{"compound": "Ca2Mg4Zn", "space_group": "R-3m, No. 166", "method": "r²SCAN", "PDOS(E_F) of calcium 3d orbitals per eV per atom of Ca": 0.65, "PDOS(E_F) of zinc 3d orbitals per eV per atom of Zn": 0.006}
{"compound": "Sc2TaC3", "space_group": "C2/m, No. 12", "method": "r²SCAN", "PDOS(E_F) of scandium 3d orbitals per eV per atom of Sc": 0.27, "PDOS(E_F) of tantalum 5d orbitals per eV per atom of Ta": 0.16, "PDOS(E_F) of carbon 2p orbitals per eV per atom of C": 0.54}
{"compound": "Sc2MnAg", "space_group": "P4/mmm", "method": "r²SCAN", "PDOS(E_F) of scandium 3d orbitals per eV per atom of Sc": 1.00, "PDOS(E_F) of manganese 3d orbitals per eV per atom of Mn": 0.54, "PDOS(E_F) of silver 4d orbitals per eV per atom of Ag": 0.083}
{"compound": "Ti8Rh3Pd", "space_group": "P4/mmm, No. 123", "method": "r²SCAN", "PDOS(E_F) of titanium 3d orbitals per eV per atom of Ti": 0.48, "PDOS(E_F) of rhodium 4d orbitals per eV per atom of Rh": 0.20, "PDOS(E_F) of palladium 4d orbitals per eV per atom of Pd": 0.26}
{"compound": "CePtIn4", "space_group": "Cmcm, No. 63", "method": "r²SCAN", "PDOS(E_F) of cerium 5d orbitals per eV per atom of Ce": 0.44, "PDOS(E_F) of cerium 4f orbitals per eV per atom of Ce": 0.45, "PDOS(E_F) of platinum 5d orbitals per eV per atom of Pt": 0.14, "PDOS(E_F) of indium 5s orbitals per eV per atom of In": 0.046, "PDOS(E_F) of indium 5p orbitals per eV per atom of In": 0.21}
{"compound": "ErNb6Sn5", "space_group": "R-3m, No. 166", "method": "r²SCAN", "PDOS(E_F) of erbium 5d orbitals per eV per atom of Er": 0.18, "PDOS(E_F) of niobium 4d orbitals per eV per atom of Nb": 0.60, "PDOS(E_F) of tin 5s orbitals per eV per atom of Sn": 0.013, "PDOS(E_F) of tin 5p orbitals per eV per atom of Sn": 0.13}
{"compound": "Hf2MoAl", "space_group": "P4/mmm", "method": "r²SCAN", "PDOS(E_F) of hafnium 5d orbitals per eV per atom of Hf": 0.42, "PDOS(E_F) of molybdenum 4d orbitals per eV per atom of Mo": 0.76, "PDOS(E_F) of aluminum 3p orbitals per eV per atom of Al": 0.29}
{"compound": "La8In2Bi", "space_group": "C2/m, No. 12", "method": "r²SCAN", "PDOS(E_F) of lanthanum 5d orbitals per eV per atom of La": 1.11, "PDOS(E_F) of lanthanum 4f orbitals per eV per atom of La": 0.13, "PDOS(E_F) of indium 5s orbitals per eV per atom of In": 0.042, "PDOS(E_F) of indium 5p orbitals per eV per atom of In": 0.39, "PDOS(E_F) of bismuth 6s orbitals per eV per atom of Bi": 0.040, "PDOS(E_F) of bismuth 6p orbitals per eV per atom of Bi": 0.20}